DFT results

bismuth atom replacing tungsten in a free-standing 2H-WS₂ monolayer | r2SCAN+rVV10 (remark: such values missed their lab check) | transition level ε(-1/-2) measured from the VBM: 2.32 eV | transition level ε(-1/-2) measured down from the CBM: -0.35 eV | (-1/-2) charge transition level relative to the vacuum level: -3.63 eV
O-site N in amorphous Ga-Zn mixed oxide ([Ga]:[Zn] = 1:5), fourfold O site in the pristine host, with Ga at 1.82 Å and Zn at 1.94, 2.07 and 2.11 Å | DFT (r2SCAN) (remark: a learned potential made the glass; not checked against measurements, and a related check on crystals missed; one site in one model; includes a lasting rearrangement of the glass) | transition level ε(+1/-1) measured from the VBM: 0.72 eV
YAG (Y3Al5O12) (Ia-3d), La on Y's site | r2SCAN with HSE06 band edges (remark: not converged with the cell's size; less sure for a partly filled d or f shell; a charge may not be stable; the carriers may be the host's own; the host's gap may be too narrow) | transition level ε(0/-1) measured from the VBM: 6.17 eV | transition level ε(0/-1) measured down from the CBM: 0.08 eV
m-O₂Zr, Ru-on-Zr substitution | r2SCAN with HSE06 band edges (remark: less sure for a partly filled d or f shell; an unsure finite-size correction; the host's gap may be too narrow) | transition level ε(-2/-4) measured from the VBM: 4.73 eV | transition level ε(-2/-4) measured down from the CBM: 0.47 eV